Computed values

formula	space group	system	functional	remark	substitution energy [eV]
monoclinic CoPd3Ni4	C2/m, monoclinic	iron on the cobalt site, 1 out of 4	r2SCAN	-	-0.51
orthorhombic Ta3B4	Immm, orthorhombic	strontium on the tantalum site (7-fold site), 1 out of 15	PBEsol	-	5.31
Ag3In2GaSe6	C2	Cd substituting for In (site 1 of 3), 1 in 4	HSE06	doubtful: it includes the strain energy of another functional's geometry	1.16
monoclinic Mg3Cd3S5Te	Cm, monoclinic	arsenic on the sulfur site (site 3 of 5), 1 out of 15	PBEsol	-	2.33
hexagonal La2PdAs2	P63/mmc, hexagonal	nickel on the palladium site, 1 out of 6	PBEsol	-	0.58
rhombohedral Mg2Pt3Ga2	R-3m, rhombohedral	indium on the gallium site, 1 out of 14	PBEsol	-	0.61
rhombohedral Pd4Ga3Ge	R3, rhombohedral	lead on the gallium site, 1 out of 12	PBEsol	-	1.74
Hg3SSe2	Cc	Zn substituting for Hg (site 3 of 3), 1 in 18	r2SCAN+SOC	doubtful: it includes the strain energy of another functional's geometry	-1.11